Calculated properties

When one helium atom captured by a single vacancy in platinum (Pt) (Fm-3m) (1 bar He, equilibrium vacancies, compound phases excluded) is calculated with r2SCAN (remark: not checked against measurements; run without spin, though r2SCAN would give the crystal moments), the log10 of the solubility in He atoms per host atom (100 °C) is -31.1, the log10 of the solubility in He atoms per host atom (400 °C) is -20.0 and the log10 of the solubility in He atoms per host atom (800 °C) is -14.8.